First-principles data

Q: What does r2SCAN with HSE06 band edges give for Mo on Al's site in InAlP2 (P-4m2) (remark: a further charge may be stable)?
A: The highest stable charge is 1 e and the lowest stable charge is -1 e.